We ran r2SCAN on Cu3NaSe2 (R-3m, #166) and found that its D_calc is 5.776 g cm⁻³, its mean distance to the closest neighbouring atom is 2.576 angstrom, its unit-cell edge length a is 4.066 angstrom, its lattice parameter c is 22.38 angstrom and its average distance from the Se site to its 4 nearest neighbors is 2.549 angstrom. When Co6Fe2Lu3Ni (R-3m, #166) is calculated with r2SCAN, the D_calc is 10.20 g cm⁻³, the mean distance to the closest neighbouring atom is 2.527 angstrom, the unit-cell edge length a is 4.990 angstrom, the lattice parameter c is 23.75 angstrom and the mean first-shell distance at the Lu site is 3.028 angstrom. We ran rVV10 on C4H24Cl2N8NiO8Te4 (P-1, #2) and found that its D_calc is 2.823 g cm⁻³, its mean distance to the closest neighbouring atom is 1.336 angstrom, its unit-cell edge length a is 7.805 angstrom, its unit-cell edge length b is 8.865 angstrom, its lattice parameter c is 9.156 angstrom and its average distance from the Te site to its 2 nearest neighbors is 1.971 angstrom. When Mn4NbPtC2 (Immm) is calculated with PBEsol, the D_calc is 10.57 g cm⁻³, the mean distance to the closest neighbouring atom is 2.115 angstrom, the unit-cell edge length a is 2.703 angstrom, the unit-cell edge length b is 5.316 angstrom, the lattice parameter c is 11.63 angstrom and the average distance from the Nb site to its 2 nearest neighbors is 2.370 angstrom.